According to PBEsol, Ge2 Si1 Ta1 (space group R3m) has a ρ of 6.519 g/cc, an average nearest-neighbor distance of 2.430 Å, a lattice constant a of 3.830 Å, a length of lattice vector c of 21.31 Å and an average Ta-site bond length (4 nearest neighbors) of 2.538 Å.
As measured, K2SnCl6 (Fm-3m) has a density of 2.71 g/cm³ (cubic) and a = 9.96 Å (K2PtCl6 type). At the PBEsol level, cubic potassium hexachlorostannate(IV) (space group Fm-3m) shows a ρ of 2.788 g/cc, an average nearest-neighbor distance of 2.675 Å, a lattice constant a of 9.918 Å and an average Sn-site bond length (6 nearest neighbors) of 2.438 Å.
As measured, CdSb (orthorhombic, Pbca) has a density of 6.92 g/cm³. At the r2SCAN level, CdSb (cadmium antimonide) (space group P4/mmm) shows a ρ of 6.977 g/cc, an average nearest-neighbor distance of 2.935 Å, a lattice constant a of 3.051 Å and an average Cd-site bond length (6 nearest neighbors) of 3.012 Å.
At the r2SCAN level, InScO3 (space group R-3c) shows a ρ of 5.601 g/cc, an average nearest-neighbor distance of 2.052 Å, a lattice constant a of 5.509 Å, a length of lattice vector c of 14.06 Å and an average Sc-site bond length (6 nearest neighbors) of 2.101 Å.